{"compound": "PbGe3", "space_group": "No. 12", "method": "PET-OMat-S (machine-learned potential)", "volume [Å³/atom]": 28.5}
{"compound": "LuYLa2O6", "space_group": "No. 156", "system": "P3m1 atomic arrangement with 30% mixed pairs", "method": "GGA-PBE", "energy relative to the P3m1 order with 20% unlike pairs [meV/atom]": -4.719}